Q: What does DFT (PBE) give for a neutral Hf-on-Zr antisite (Hf$_{Zr}$) in a sheet of Hf1 Se6 Sn1 Zr1 (supercell size: 36 atoms, reference: pure elements) (remark: doubtful: it includes the strain energy of another functional's geometry)?
A: The defect formation energy is -0.09 eV.

Q: What does PET-OMat-S (machine-learned potential) give for a neutral Ge-on-Si antisite (Ge$_{Si}$) in Ge3 Si1 (R$\bar{3}$m, no. 166) (biaxial ε$_{∥}$ = +1% in (0001) ({111} in cubic indices), 32 atoms/cell, Ge-rich chemical potentials)?
A: The defect formation energy is 0.00 eV.

Q: What does r²SCAN+SOC give for a neutral C vacancy (V$_{C}$) (next to 4 Ti and 2 W) in C2 Ti3 W1 (Ima2, no. 46) (supercell size: 24 atoms, reference: pure elements) (remark: doubtful: it includes the strain energy of another functional's geometry)?
A: The defect formation energy is 2.48 eV.

Task: estimate the PET-OMat-S+D3(BJ) (machine-learned potential) result for a neutral Al-on-In antisite (Al$_{In}$) (site 2 of 5) in Al1 In5 N6 (P3m1, no. 156) (supercell size: 36 atoms, reference: pure elements).
Answer: defect formation energy -2.79 eV

Q: What does PET-OMat-S (machine-learned potential) give for a neutral Sc vacancy (V$_{Sc}$) (site 2 of 2) in In1 N5 Sc4 (R$\bar{3}$m, no. 166) (supercell size: 30 atoms, reference: pure elements)?
A: The defect formation energy is 9.10 eV.

Task: estimate the DFT (PBE) result for a neutral In self-interstitial (In$_{i}$) in Al5 In3 P8 (Cm, no. 8) (supercell size: 32 atoms, reference: pure elements) (remark: doubtful: it includes the strain energy of another functional's geometry).
Answer: defect formation energy 4.96 eV

Task: estimate the DFT (PBE) result for a neutral Ga vacancy (V$_{Ga}$) (site 1 of 5) in Al1 As8 Ga7 (Cm, no. 8) (supercell size: 32 atoms, reference: pure elements).
Answer: defect formation energy 3.12 eV

Task: estimate the PW91 result for a neutral Se vacancy (V$_{Se}$) (site 2 of 4) in Mo1 S1 Se1 (P3m1, no. 156) (supercell size: 36 atoms, reference: pure elements) (remark: doubtful: it includes the strain energy of another functional's geometry).
Answer: defect formation energy 2.16 eV

Task: estimate the DFT (PBE) result for a neutral Sb vacancy (V$_{Sb}$) in Al1 Bi1 In1 Sb1 (R3m, no. 160) (supercell size: 28 atoms, reference: pure elements) (remark: doubtful).
Answer: defect formation energy 2.15 eV

Task: estimate the SevenNet-l3i5 (machine-learned potential) result for a neutral Sn vacancy (V$_{Sn}$) (site 2 of 2) in Ge1 O8 Sn3 (Immm, no. 71) (supercell size: 24 atoms, reference: pure elements).
Answer: defect formation energy 11.23 eV

Q: What does DFT (PBEsol) give for a neutral N vacancy (V$_{N}$) (next to 4 In and 2 Y) in In2 N6 Sc1 Y3 (Pmmm, no. 47) (supercell size: 24 atoms, reference: pure elements)?
A: The defect formation energy is 1.34 eV.

Q: What does MACE-MPA-0 (machine-learned potential) give for a neutral Te-on-Cd antisite (Te$_{Cd}$) in Cd1 Hg1 Te2 (R3m, no. 160) (supercell size: 28 atoms, reference: pure elements)?
A: The defect formation energy is 1.87 eV.

Q: What does DFT (PBE) give for a neutral Hf vacancy in CuHf2Sb3 (P-4m2) (24-atom cell, from the pure elements)?
A: The defect formation energy is 2.33 eV.

Q: What does PBE+D3(BJ) give for a neutral Te vacancy (next to 3 Bi and 3 Sb) in BiSbTe3 (P-1) (30-atom cell, from the pure elements)?
A: The defect formation energy is 1.89 eV.

Task: estimate the DFT (PBEsol) result for a neutral O vacancy (V$_{O}$) (site 2 of 4) in Cd1 O4 Zn3 (P3m1, no. 156) (supercell size: 32 atoms, reference: pure elements).
Answer: defect formation energy 3.95 eV

Q: What does r2SCAN meta-GGA give for a neutral Sb vacancy (V$_{Sb}$) in Al1 In1 N1 Sb1 (R3m, no. 160) (supercell size: 28 atoms, reference: pure elements)?
A: The defect formation energy is 0.80 eV.